Calculated properties

Task: estimate the DFT-PBEsol result for orthorhombic ZnSc2Sb [Amm2, #38] (using the Y2ZnSb cell parameters).
Answer: EPC constant λ 0.384 and mean free path of electrons at 300 K 3.480 nm

Task: estimate the DFT-PBEsol result for cubic InAg2Lu [Fm-3m, #225].
Answer: EPC constant λ 0.374 and mean free path of electrons at 300 K 8.624 nm